crystal	case	method	remark	result
InGaZnO4 (amorphous, 6.9 surface OH per nm²)	surface Ga atom (bonded to 3 O, and to Cl of the adsorbate; 1.1 Å below the adsorbate-free surface's top heavy atom) beside reacted SiH2Cl2 (split into ClH2Si (on O) and Cl (on Ga)), adsorption density 0.86 nm⁻²	HSE06 ΔSCF on r2SCAN+rVV10 geometries	its lab check passed, but had no case like this; one small patch, and a learned potential made the glass; the surface is metastable, as it has a lower form; other products may be lower	core-level Ga 2p3/2 binding-energy shift (relative to the substrate's own line) 0.71 eV
a-In–Ga–Zn–O with cation ratio In:Ga:Zn = 4:1:1	O atom (bonded to 3 In and 1 Zn; 3.67 Å from the defect) at interstitial H (charge +1; as a hydroxyl; nearest metals In at 2.7 Å, In at 2.8 Å, In at 2.9 Å, In at 3.0 Å and In at 3.1 Å)	r2SCAN	not checked against measurements; a learned potential made the glass; includes a lasting rearrangement of the glass; without the cell's charged background, about 0.2 eV higher per unit of positive charge; with the core hole its sign may differ	initial-state O 1s binding-energy shift (relative to its element's mean in the defect-free film) 0.10 eV; initial-state O 1s binding-energy shift (relative to the same atom without the defect) -0.04 eV